DFT results

an isolated pair of neutral Xe and Bi atoms, lowest electronic state found, relative to the separate atoms by scalar-relativistic PBE0 (remark: not checked against measurements) -> pair potential V(r) at r = 0.4 Å 9430.1 eV, pair potential V(r) at r = 0.45 Å 6650.4 eV, pair potential V(r) at r = 0.5 Å 4852.1 eV, pair potential V(r) at r = 0.6 Å 2723.7 eV, pair potential V(r) at r = 0.7 Å 1598.2 eV, pair potential V(r) at r = 0.8 Å 989.1 eV